DFT results

ZB gallium monoarsenide, V_{Ga}-Si_{As} pair, charge -2, atom: As with 3 Ga at 2.42 to 2.45 Å, 2.2 Å from the defect
functional: r2SCAN ΔSCF
remark: such values missed their lab check; one k-point can split like atoms by about 0.3 eV
As 3d core-level shift relative to the perfect crystal: -1.09 eV
As 3d BE shift due to initial-state effects, relative to the perfect lattice: -1.03 eV
final-state term of the As 3d CLS (referenced to the defect-free bulk): -0.06 eV

CuAu-I ordered InGaAs2 (P-4m2), vacancy of In next to interstitial H, In and Ga in alternate (001) planes (the real alloy is mostly random), charge -2, atom: As with 2 Ga at 2.44 to 2.45 Å and 1 In at 2.61 Å, 2.3 Å from the defect
functional: PBEsol ΔSCF on r2SCAN geometries
remark: such values missed their lab check; one k-point can split like atoms by about 0.3 eV
As 3d core-level shift relative to the perfect crystal: -0.84 eV